{"formula": "tetragonal LaSc2Ir2", "sg": "I4/mmm, no. 139", "xc": "r2SCAN", "reflectance (λ = 450 nm) [%]": 52, "reflectance (λ = 550 nm) [%]": 46, "reflectance (λ = 633 nm) [%]": 47, "reflectance (λ = 650 nm) [%]": 49}
{"formula": "tetragonal MgZrPt6", "sg": "P4/mmm, no. 123", "xc": "r2SCAN", "reflectance (λ = 450 nm) [%]": 67, "reflectance (λ = 550 nm) [%]": 56, "reflectance (λ = 633 nm) [%]": 56, "reflectance (λ = 650 nm) [%]": 56}
{"formula": "orthorhombic ScVFe", "sg": "Imma, no. 74", "xc": "r2SCAN", "reflectance (λ = 450 nm) [%]": 50, "reflectance (λ = 550 nm) [%]": 57, "reflectance (λ = 633 nm) [%]": 61, "reflectance (λ = 650 nm) [%]": 62}
{"formula": "hexagonal BaPd2In", "sg": "P63/mmc, no. 194", "xc": "r2SCAN", "reflectance (λ = 450 nm) [%]": 43, "reflectance (λ = 550 nm) [%]": 45, "reflectance (λ = 633 nm) [%]": 52, "reflectance (λ = 650 nm) [%]": 53}
{"formula": "tetragonal Ti2VAl", "sg": "P4/mmm, no. 123", "xc": "r2SCAN", "reflectance (λ = 450 nm) [%]": 57, "reflectance (λ = 550 nm) [%]": 55, "reflectance (λ = 633 nm) [%]": 54, "reflectance (λ = 650 nm) [%]": 54}
{"formula": "orthorhombic ScZr2Sb", "sg": "Cmcm, no. 63", "xc": "r2SCAN", "reflectance (λ = 450 nm) [%]": 45, "reflectance (λ = 550 nm) [%]": 47, "reflectance (λ = 633 nm) [%]": 46, "reflectance (λ = 650 nm) [%]": 48}
{"formula": "La3CrC3", "sg": "Cmcm", "xc": "r2SCAN", "reflectance (λ = 450 nm) [%]": 39, "reflectance (λ = 550 nm) [%]": 41, "reflectance (λ = 633 nm) [%]": 42, "reflectance (λ = 650 nm) [%]": 41}
{"formula": "Au3Sn2Sb2", "sg": "C2/m", "xc": "r²SCAN+rVV10", "reflectance (λ = 450 nm) [%]": 69, "reflectance (λ = 550 nm) [%]": 71, "reflectance (λ = 633 nm) [%]": 69, "reflectance (λ = 650 nm) [%]": 69}
{"formula": "Ca4ScZn5", "sg": "P4/mmm", "xc": "r2SCAN", "reflectance (λ = 450 nm) [%]": 51, "reflectance (λ = 550 nm) [%]": 48, "reflectance (λ = 633 nm) [%]": 46, "reflectance (λ = 650 nm) [%]": 51}
{"formula": "hexagonal YbPdPb", "sg": "P-62m, no. 189", "xc": "r2SCAN", "reflectance (λ = 450 nm) [%]": 51, "reflectance (λ = 550 nm) [%]": 58, "reflectance (λ = 633 nm) [%]": 59, "reflectance (λ = 650 nm) [%]": 58}
{"formula": "tetragonal La2Ir4GeSb3", "sg": "P-4m2, no. 115", "xc": "r2SCAN", "reflectance (λ = 450 nm) [%]": 43, "reflectance (λ = 550 nm) [%]": 41, "reflectance (λ = 633 nm) [%]": 44, "reflectance (λ = 650 nm) [%]": 45}
{"formula": "tetragonal Ba2CaMg3", "sg": "P4/mmm, no. 123", "xc": "r2SCAN", "reflectance (λ = 450 nm) [%]": 58, "reflectance (λ = 550 nm) [%]": 56, "reflectance (λ = 633 nm) [%]": 52, "reflectance (λ = 650 nm) [%]": 52}
{"formula": "HfTaB2", "sg": "Amm2", "xc": "r2SCAN", "reflectance (λ = 450 nm) [%]": 42, "reflectance (λ = 550 nm) [%]": 49, "reflectance (λ = 633 nm) [%]": 50, "reflectance (λ = 650 nm) [%]": 50}
{"formula": "orthorhombic RhTe5", "sg": "Cmmm, no. 65", "xc": "r²SCAN+rVV10", "reflectance (λ = 450 nm) [%]": 66, "reflectance (λ = 550 nm) [%]": 70, "reflectance (λ = 633 nm) [%]": 70, "reflectance (λ = 650 nm) [%]": 70}
{"formula": "hexagonal Mn3Ni", "sg": "P63/mmc, no. 194", "xc": "r2SCAN", "reflectance (λ = 450 nm) [%]": 57, "reflectance (λ = 550 nm) [%]": 54, "reflectance (λ = 633 nm) [%]": 56, "reflectance (λ = 650 nm) [%]": 56}
{"formula": "monoclinic Ba2Pt6ZnGe", "sg": "C2/m, no. 12", "xc": "r2SCAN", "reflectance (λ = 450 nm) [%]": 52, "reflectance (λ = 550 nm) [%]": 52, "reflectance (λ = 633 nm) [%]": 50, "reflectance (λ = 650 nm) [%]": 49}
{"formula": "orthorhombic YPd6Cu6", "sg": "Immm, no. 71", "xc": "r2SCAN", "reflectance (λ = 450 nm) [%]": 54, "reflectance (λ = 550 nm) [%]": 55, "reflectance (λ = 633 nm) [%]": 59, "reflectance (λ = 650 nm) [%]": 60}
{"formula": "orthorhombic BaRh", "sg": "Cmcm, no. 63", "xc": "r2SCAN", "reflectance (λ = 450 nm) [%]": 50, "reflectance (λ = 550 nm) [%]": 49, "reflectance (λ = 633 nm) [%]": 48, "reflectance (λ = 650 nm) [%]": 48}
{"formula": "LaPdCuGa2", "sg": "P4/nmm", "xc": "r2SCAN", "reflectance (λ = 450 nm) [%]": 50, "reflectance (λ = 550 nm) [%]": 59, "reflectance (λ = 633 nm) [%]": 65, "reflectance (λ = 650 nm) [%]": 66}
{"formula": "tetragonal AgAu14Bi", "sg": "P4/mmm, no. 123", "xc": "r2SCAN", "reflectance (λ = 450 nm) [%]": 51, "reflectance (λ = 550 nm) [%]": 63, "reflectance (λ = 633 nm) [%]": 77, "reflectance (λ = 650 nm) [%]": 78}
{"formula": "hexagonal zirconium monosulfide", "sg": "P63/mmc, no. 194", "xc": "r2SCAN", "reflectance (λ = 450 nm) [%]": 50, "reflectance (λ = 550 nm) [%]": 51, "reflectance (λ = 633 nm) [%]": 54, "reflectance (λ = 650 nm) [%]": 55}
{"formula": "tetragonal Pd6InAs", "sg": "P4/mmm, no. 123", "xc": "r2SCAN", "reflectance (λ = 450 nm) [%]": 66, "reflectance (λ = 550 nm) [%]": 66, "reflectance (λ = 633 nm) [%]": 66, "reflectance (λ = 650 nm) [%]": 65}
{"formula": "orthorhombic Pd4AlGe", "sg": "Pmc21, no. 26", "xc": "r2SCAN", "reflectance (λ = 450 nm) [%]": 50, "reflectance (λ = 550 nm) [%]": 57, "reflectance (λ = 633 nm) [%]": 62, "reflectance (λ = 650 nm) [%]": 62}
{"formula": "hexagonal ScPd6Si4", "sg": "P-6m2, no. 187", "xc": "r2SCAN", "reflectance (λ = 450 nm) [%]": 49, "reflectance (λ = 550 nm) [%]": 45, "reflectance (λ = 633 nm) [%]": 49, "reflectance (λ = 650 nm) [%]": 50}